DFT results

[DFT-PBEsol] polar orthorhombic (Pca21) ZrO2 with Y on 3.12% of the cation sites and V on 3.12% of the cation sites, zero stress, single Zr30YVO64 SQS, single domain, axis 1 ∥ long axis, axis 3 ∥ P (fluorite reference) (remark: not checked against measurements): piezoelectric tensor element e33 = -1.72 C m⁻², piezoelectric tensor element e31 = -2.20 C m⁻², piezoelectric tensor element e32 = -2.05 C m⁻², piezoelectric tensor element e15 = -0.39 C m⁻², piezoelectric tensor element e24 = 0.78 C m⁻²
[DFT-r2SCAN] gallium zinc oxide (amorphous, 1 Ga per 5 Zn), Zn atom (bonded to 3 O; to 4 O without the defect; 1.96 Å from the defect) at an O vacancy (charge 0; the missing O was bonded to 4 Zn; nearest metals Zn at 1.5 Å, Zn at 1.7 Å, Zn at 2.0 Å, Zn at 2.1 Å and Zn at 2.8 Å) (remark: such values missed their lab check; a learned potential made the glass): electric quadrupole interaction constant C_Q(⁶⁷Zn) = 24.0 MHz, ηQ = 0.84